Calculated properties

fluorinated m-ZrO2(-111) with 18.0 F/nm², reaction Zr* + TMEDA(g) → Zr(TMEDA)* (TMEDA = tetramethylethylenediamine) at a top Zr atom (originally bonded to 6 F; already out on the surface, 6.4 Å from its lattice site), reconstructed surface, 1.33 nm² cell by r2SCAN+rVV10 (remark: not checked against measurements; the surface has many rebuilt forms, and lower ones may exist; the surface is metastable, as it has a lower form) => reaction energy ΔE for taking up the ligand -2.77 eV
(001)-oriented SnF4 surface, reaction Sn(C2H5)* + F* + Zn(C2H5)2(g) → Sn(C2H5)2* + ZnF(C2H5)(g) at a top Sn atom (originally bonded to 6 F), 1.65 nm² supercell by rev-vdW-DF2//r2SCAN+rVV10 (remark: not checked against measurements; a state may be metastable) => reaction energy ΔE for taking up the ligand 0.48 eV
HfF4(-111), reaction HfH3* + F* + SiH4(g) → HfH4* + SiH3F(g) at a top Hf atom (originally bonded to 6 F), 1.78 nm² cell by HSE06-D3(BJ)//r2SCAN+rVV10 (remark: not checked against measurements) => reaction energy ΔE for taking up the ligand 0.95 eV
β-ZrF4(100) carrying one extra ZrF4 formula unit, reaction Zr(OH)* + F* + H2O(g) → Zr(OH)2* + HF(g) at the added Zr atom (originally bonded to 6 F), 1.54 nm² supercell by HSE06-D3(BJ)//r2SCAN+rVV10 (remark: not checked against measurements) => reaction energy ΔE for taking up the ligand 0.13 eV